First-principles data

Ag2 Ba1 Bi2 Ca1 (space group No. 164)
functional: r2SCAN+rVV10
Im ε_inter at ħω = 0.5 eV: 4.3
Im ε_inter at ħω = 0.75 eV: 4.7
Im ε_inter at ħω = 1 eV: 5.7
Im ε_inter at ħω = 1.25 eV: 7.7
Im ε_inter at ħω = 1.5 eV: 12
Im ε_inter at ħω = 2 eV: 21

Ag1 Au2 Cu5 (space group No. 55)
functional: r2SCAN meta-GGA
Im ε_inter at ħω = 3 eV: 7.0
Im ε_inter at ħω = 5 eV: 4.8

Al3 Cu2 Hf2 Pd1 Zr1 (space group No. 38)
functional: r2SCAN meta-GGA
Im ε_inter at ħω = 0.5 eV: 38
Im ε_inter at ħω = 0.75 eV: 40
Im ε_inter at ħω = 1 eV: 34
Im ε_inter at ħω = 1.25 eV: 35
Im ε_inter at ħω = 1.5 eV: 26
Im ε_inter at ħω = 2 eV: 20

As3 Sb1 (space group No. 166)
functional: r2SCAN+rVV10
Im ε_inter at ħω = 3 eV: 23
Im ε_inter at ħω = 5 eV: 8.2

Ba2SrPt2 (space group P4/mbm)
functional: r2SCAN meta-GGA
Im ε_inter at ħω = 3 eV: 10
Im ε_inter at ħω = 5 eV: 5.6

Na2 Pd3 Si1 (space group No. 166)
functional: r2SCAN meta-GGA
Im ε_inter at ħω = 3 eV: 11
Im ε_inter at ħω = 5 eV: 4.1

ScAg2 (space group Cmcm)
functional: r2SCAN meta-GGA
Im ε_inter at ħω = 0.5 eV: 71
Im ε_inter at ħω = 0.75 eV: 38
Im ε_inter at ħω = 1 eV: 19
Im ε_inter at ħω = 1.25 eV: 19
Im ε_inter at ħω = 1.5 eV: 15
Im ε_inter at ħω = 2 eV: 9.8

Au2 Ga4 Sr3 (space group No. 12)
functional: r2SCAN meta-GGA
Im ε_inter at ħω = 3 eV: 3.6
Im ε_inter at ħω = 5 eV: 5.1